{"formula": "monolayer MoSSe (S-Mo-Se from bottom to top) on monolayer MoSe2 with AbA BcB stacking", "case": "stacking sequence read from the bottom up, capital letters denote anions, lattice-matched by strain", "xc": "rev-vdW-DF2 in Quantum ESPRESSO on VASP's geometries", "remark": "not checked against measurements; a Janus layer's step is sensitive to this code's pseudopotentials", "change in electrostatic potential from the bottom vacuum to the top vacuum [mV]": 491.4}
{"formula": "CuAl", "sg": "C2/m", "case": "(001) surface, outer planes as cut: AlCu/Al/Cu/Cu at depths of 0.0/0.1/1.3/1.4 Å, axes: 12.1 × 4.1 × 6.9 Å", "xc": "rev-vdW-DF2", "remark": "not checked against measurements", "specific surface energy (at mid-range chemical potentials) [J m-2]": 1.3, "specific surface energy (Al-poor limit) [J m-2]": 1.3, "specific surface energy (Al-rich limit) [J m-2]": 1.3}
{"formula": "TiSi2", "sg": "Fddd", "case": "dissolved Nb, rich limits set by the pure elements or spontaneous vacancies, ignoring other compounds", "xc": "PBEsol on r²SCAN geometries", "remark": "not checked against measurements; a lower, disordered structure isn't counted; this route is in doubt", "equilibrium activation energy for diffusion by the interstitial mechanism, relative to its most stable site (Ti-rich limit) [eV]": 4.46, "equilibrium activation energy for diffusion by the interstitial mechanism, relative to its most stable site (Si-rich limit) [eV]": 6.47}
{"formula": "NbH3/NbSi2(10-12) (Si-terminated)", "xc": "r²SCAN+rVV10//rev-vdW-DF2", "remark": "the same calculation in rev-vdW-DF2 missed its lab check; the surface itself rearranges", "E_form (ref. Nb(s), H2(g)) [eV]": -0.89}
{"formula": "amorphous SiO2 surface with an OH density of 4.1 nm⁻²", "case": "(dimethylamino)dimethyl(octyl)silane adsorbed, 2.90 nm² surface unit cell", "xc": "r²SCAN+rVV10", "remark": "crowded by its periodic images; one patch of a glass that a learned potential made; the slab has a lower form", "change in the cell's dipole moment on adsorption (positive if its positive end points outward) [e Å]": 0.39, "zero-point vibrational energy correction to E_ads [eV]": 0.03, "ΔS_ads^harm at 250 °C, 1 bar [J/(mol K)]": -231}
{"formula": "substrate-free film of 6 cation layers cut parallel to (10-10) from a wurtzite-type GaN crystal (P63mc)", "case": "2×1 lateral supercell (A = 33 Å²), top and bottom surfaces each carrying 2 H2O", "xc": "r²SCAN+rVV10", "remark": "not checked against measurements", "mean cation–anion bond length in cation layer 1 (numbered from the surface, average of the two faces) [Å]": 1.929, "mean cation–anion bond length in cation layer 2 (numbered from the surface, average of the two faces) [Å]": 1.948, "mean cation–anion bond length in cation layer 3 (numbered from the surface, average of the two faces) [Å]": 1.948}
{"formula": "unsupported 6-cation-layer ZrO2 (100) slab cleaved from the antipolar Pbca phase", "case": "top and bottom surfaces each with 4 H2O added per 27 Å², Miller indices of the 10.1 × 5.3 × 5.1 Å cell", "xc": "one-shot HSE06 on r²SCAN+rVV10 orbitals and geometries", "remark": "not checked against measurements; some molecules are loosely bound and turn easily; sensitive to the arrangement of H", "ionization potential change ΔI compared with the bare slab (bulk valence band top to vacuum level, both faces averaged) [eV]": 0.17}
{"formula": "ceria (CeO2)", "sg": "Fm-3m", "case": "N on O's site, in the growth that favours it most, with chemical potentials relative to the elements of -1.03 eV for N and -3.28 eV for O", "xc": "r²SCAN with HSE06 band edges", "remark": "not checked against measurements", "formation energy at the VBM for charge state +4 [eV]": -3.73, "formation energy at the VBM for charge state +3 [eV]": -2.27, "formation energy at the VBM for charge state +2 [eV]": -0.99, "formation energy at the VBM for charge state 0 [eV]": 3.13, "formation energy at the VBM for charge state -1 [eV]": 4.58}
{"formula": "hydroxylated wurtzite ZnO(0001) (5.6 bridging OH/nm²)", "case": "C atom (bonded to N and 2 C) of intact adsorbed aniline, surface coverage 0.92 nm⁻²", "xc": "r²SCAN on r²SCAN+rVV10 geometries", "remark": "the slab has an unscreened polarization field; a bond of the surface opens", "net Bader charge of the carbon atom in the ground state [e]": 0.35, "Bader charge of C with the core hole (hole charge included) [e]": -0.83, "core-hole-induced increase in the adsorbate's Bader electron count (overestimates CT)": 0.21}
{"formula": "the reaction Al(CH3)3Cl* → Al(CH3)2Cl* + CH3* on Al-terminated γ-TiAl(110)", "xc": "optB88-vdW//rev-vdW-DF2", "remark": "the same calculation in rev-vdW-DF2 missed its lab check", "forward activation barrier from the adsorbed reactant [eV]": 0.30}
{"formula": "O vacancy with added N near the amorphous HfO2/amorphous InGaZn4O7 interface", "case": "6.7 Å into the a-InGaZn4O7 from interface 1", "xc": "DFT (r2SCAN)", "remark": "one site in one model; a metastable level in HSE06; the glass itself may hold the carrier; includes a wider rearrangement of the stack; the same calculation in HSE06 missed its lab check", "(+1/0) charge transition level above the VBM of amorphous InGaZn4O7 [eV]": 0.70}
{"formula": "wurtzite AlN alloyed with Zn and Ti at 16.7% and 16.7% of the cation sites, respectively", "case": "(0001) layer biaxially strained by +3%, one Al32Zn8Ti8N48 quasirandom cell, no configurational averaging", "xc": "r²SCAN+rVV10", "remark": "the same calculation in HSE06 missed its lab check", "calculated energy gap (counting any defect levels) [eV]": 1.6}